Simulation summary

We ran DFT-HSE06 on a substitutional Co dopant in diamond (C) (net spin 0 μB at charge +1 and 1 μB at charge 0) (remark: such energies were too low in their lab check) and found that its vertical transition energy for radiative electron capture, initial charge state +1 is 3.17 eV, its vertical absorption energy for exciting an electron from the defect at charge 0 to the conduction band is 3.69 eV, its vertical photoluminescence energy for hole capture at charge 0 is 1.60 eV and its vertical photoionization energy for hole emission from charge state +1 is 2.13 eV.
When a C-on-Al substitution in corundum (Al₂O₃) (net spin 1 μB at charge -2 and 2 μB at charge -3) is calculated with DD-r2SCAN (remark: one charge is never the lowest (negative U); the spin is unsure; such values missed their lab check), the vertical transition energy for radiative electron capture, initial charge state -2 is 1.21 eV, the vertical absorption energy for exciting an electron from the defect at charge -3 to the conduction band is 4.87 eV, the vertical photoluminescence energy for hole capture at charge -3 is 5.28 eV and the vertical photoionization energy for hole emission from charge state -2 is 8.94 eV.
When an In–Sn defect pair (In_Si–Sn_Si) in Si (net spin 1 μB at charge 0 and 0 μB at charge -1) is calculated with HISS (remark: the pair isn't bound at some charges; such values missed their lab check), the vertical transition energy for radiative electron capture, initial charge state 0 is 0.75 eV, the vertical absorption energy for exciting an electron from the defect at charge -1 to the conduction band is 1.09 eV, the vertical photoluminescence energy for hole capture at charge -1 is 0.33 eV and the vertical photoionization energy for hole emission from charge state 0 is 0.67 eV.
When Bi on Ti's site in anatase TiO2 (I41/amd) (net spin 1 μB at charge 0 and 0 μB at charge -1) is calculated with HISS (remark: one charge is never the lowest (negative U); the host also self-traps holes; such values missed their lab check), the vertical photoluminescence energy for hole capture at charge -1 is 1.89 eV and the vertical photoionization energy for hole emission from charge state 0 is 3.96 eV.
When a W-on-Al substitution in aluminum nitride (AlN) (net spin 1 μB at charge +2 and 2 μB at charge +1) is calculated with DFT-HSE06 (remark: such energies were too low in their lab check), the vertical transition energy for radiative electron capture, initial charge state +2 is 2.53 eV, the vertical absorption energy for exciting an electron from the defect at charge +1 to the conduction band is 4.12 eV, the vertical photoluminescence energy for hole capture at charge +1 is 1.47 eV and the vertical photoionization energy for hole emission from charge state +2 is 3.06 eV.
We ran DD-r2SCAN on a S–H defect pair (S_O–Hᵢ) in monoclinic HfO₂ (on the O site with 3 Hf neighbours at a mean 2.08 Å, net spin 0 μB at charge +1 and 1 μB at charge 0) (remark: one charge is never the lowest (negative U); the host also self-traps holes; such values missed their lab check) and found that its vertical photoluminescence energy for hole capture at charge 0 is 4.81 eV.
We ran DFT-r2SCAN on a Ge–vacancy defect pair (Ge_Si–V_O) in low quartz (SiO₂) (net spin 1 μB at charge +1 and 0 μB at charge 0, in a metastable form at charge +1) (remark: one charge is never the lowest (negative U); such energies were too low in their lab check) and found that its vertical transition energy for radiative electron capture, initial charge state +1 is 4.15 eV and its vertical photoionization energy for hole emission from charge state +1 is 2.46 eV.
We ran DFT-HSE06 on a Sc–C defect pair (Sc_Si–Cᵢ) in 4H-SiC (P6₃mc) (on the quasi-cubic site of Si, net spin 1 μB at charge 0 and 0 μB at charge -1, in a metastable form at charge -1) (remark: such energies were too low in their lab check) and found that its vertical transition energy for radiative electron capture, initial charge state 0 is 0.53 eV, its vertical absorption energy for exciting an electron from the defect at charge -1 to the conduction band is 1.68 eV, its vertical photoluminescence energy for hole capture at charge -1 is 1.46 eV and its vertical photoionization energy for hole emission from charge state 0 is 2.61 eV.
When Al on Ga's site next to a vacancy of O in beta-Ga2O3 (C2/m) (on the O site with 3 Ga neighbours at a mean 1.91 Å and the Ga site with 6 O neighbours at a mean 2.00 Å, net spin 0 μB at charge +2 and 1 μB at charge +1, in a metastable form at charge +2) is calculated with DFT-r2SCAN (remark: one charge is never the lowest (negative U); the pair isn't bound at some charges; the host also self-traps holes; such energies were too low in their lab check), the vertical photoluminescence energy for hole capture at charge +1 is 0.49 eV.
When a W–H defect pair (W_Hf–Hᵢ) in ordered Hf₀.₅Zr₀.₅O₂ (Pc) (net spin 1 μB at charge +2 and 2 μB at charge +1, in a metastable form at charge +2) is calculated with DD-r2SCAN (remark: the pair isn't bound at some charges; such values missed their lab check), the vertical transition energy for radiative electron capture, initial charge state +2 is 2.13 eV and the vertical absorption energy for exciting an electron from the defect at charge +1 to the conduction band is 3.95 eV.
We ran HISS on a Fe-on-Zr substitution in baddeleyite (ZrO₂) (net spin 5 μB at charge -1 and 4 μB at charge -2) (remark: the host also self-traps holes; such values missed their lab check) and found that its vertical photoluminescence energy for hole capture at charge -2 is 2.66 eV and its vertical photoionization energy for hole emission from charge state -1 is 4.75 eV.
We ran DD-r2SCAN on a Bi-on-Al substitution in rhombohedral perovskite LaAlO₃ (net spin 1 μB at charge +1 and 0 μB at charge 0) (remark: one charge is never the lowest (negative U); such values missed their lab check) and found that its vertical transition energy for radiative electron capture, initial charge state +1 is 1.62 eV, its vertical absorption energy for exciting an electron from the defect at charge 0 to the conduction band is 4.16 eV, its vertical photoluminescence energy for hole capture at charge 0 is 2.09 eV and its vertical photoionization energy for hole emission from charge state +1 is 4.63 eV.